First-principles data

W on Ga's site near the interface of amorphous Al2O3 on β-Ga2O3(-201), 2.3 Å on the β-Ga2O3 side of interface 1 | HSE06 hybrid DFT (remark: one site in one model; shallow levels aren't counted) | lowest-formation-energy charge state, E_F at VBM of β-Ga2O3: 3 e | thermodynamically stable charge state with Fermi level at the conduction band edge of β-Ga2O3: 0.00 e